Simulation summary

NiFe₃V₂(PO₄)₆ in P1 was studied in r²SCAN+U, where its hole mass along an axis tilted 20° from [101̄] equals 10 m0, its hole mass along an axis tilted 12° from [11̄1] equals 21 m0 and its mh* (19° from b) equals 46 m0. Within r²SCAN+rVV10, BOS in P1 is found to have a hole effective mass at 18 degrees from the crystallographic a direction of 0.62 m0, a hole effective mass at 19° from the normal to the ac plane of 0.74 m0 and a hole mass 4° off the ab-plane normal of 1.9 m0. K₂CdUS₄ in P2/m was studied in r²SCAN+rVV10, where its mh* along b equals 0.72 m0 and its hole mass along an axis tilted 5° from [101] equals 37 m0. MgUB₂O₇ in Pbcm was studied in r2SCAN, where its mh* along b equals 2.7 m0 and its c-axis hole effective mass equals 2.9 m0.